Calculated properties

With r2SCAN meta-GGA, we obtain for the gold-fluorine pair (Au_Si–F_i) in silicon-I (charge +2, Cs but nearly C3v symmetry, atom: the defect's F, with 1 Si as neighbours) a maximum eigenvalue of the atom's 3×3 on-site Hessian block (all other atoms frozen) of 28.9 eV/Å², an intermediate principal value of the onsite force-constant tensor Φ_ii (all other atoms clamped) of 0.96 eV/Å² and an on-site force constant along the softest direction (all other atoms fixed) of 0.93 eV/Å².

With r2SCAN meta-GGA, we obtain for the beryllium-hydrogen pair (Be_Ga–H_i) in hexagonal gallium nitride (charge 0, C3v symmetry, atom: the defect's H, with 1 N as neighbours) a maximum eigenvalue of the atom's 3×3 on-site Hessian block (all other atoms frozen) of 44.1 eV/Å², an intermediate principal value of the onsite force-constant tensor Φ_ii (all other atoms clamped) of 1.82 eV/Å², an on-site force constant along the softest direction (all other atoms fixed) of 1.81 eV/Å² and a harmonic ZPE(H) − ZPE(D) of 85 meV.

With r2SCAN meta-GGA, we obtain for a nitrogen-for-oxygen substitution (NO) in alpha-quartz silica [P3221] (charge -1, C1 symmetry, atom: the defect's N, with 2 Si as neighbours) a maximum eigenvalue of the atom's 3×3 on-site Hessian block (all other atoms frozen) of 71.3 eV/Å², an intermediate principal value of the onsite force-constant tensor Φ_ii (all other atoms clamped) of 14.4 eV/Å² and an on-site force constant along the softest direction (all other atoms fixed) of 5.11 eV/Å².

Calculations on a pair made of antisite silicon on the carbon sublattice and a vanadium-for-silicon substitution in 4H-silicon carbide (4H polytype, charge +1, C3v symmetry, atom: the defect's Si, with 3 Si and 1 V as neighbours) with r2SCAN meta-GGA yield a maximum eigenvalue of the atom's 3×3 on-site Hessian block (all other atoms frozen) of 22.3 eV/Å², an intermediate principal value of the onsite force-constant tensor Φ_ii (all other atoms clamped) of 21.7 eV/Å² and an on-site force constant along the softest direction (all other atoms fixed) of 21.5 eV/Å².

With r2SCAN meta-GGA, we obtain for the silicon-hydrogen pair (Si_Hf–H_i) in monoclinic hafnium oxide (charge -1, C1 symmetry, atom: the defect's H, with 1 Si as neighbours) a maximum eigenvalue of the atom's 3×3 on-site Hessian block (all other atoms frozen) of 26.9 eV/Å², an intermediate principal value of the onsite force-constant tensor Φ_ii (all other atoms clamped) of 3.20 eV/Å², an on-site force constant along the softest direction (all other atoms fixed) of 2.93 eV/Å² and a harmonic ZPE(H) − ZPE(D) of 81 meV.

With r2SCAN meta-GGA, we obtain for the magnesium-silicon pair (MgSi–SiN) in β-silicon nitride (charge -2, C1 but nearly Cs symmetry, atom: the defect's Mg, with 4 N and 1 Si as neighbours) (remark: further local modes may be missing) a maximum eigenvalue of the atom's 3×3 on-site Hessian block (all other atoms frozen) of 26.2 eV/Å², an intermediate principal value of the onsite force-constant tensor Φ_ii (all other atoms clamped) of 20.4 eV/Å² and an on-site force constant along the softest direction (all other atoms fixed) of 7.42 eV/Å².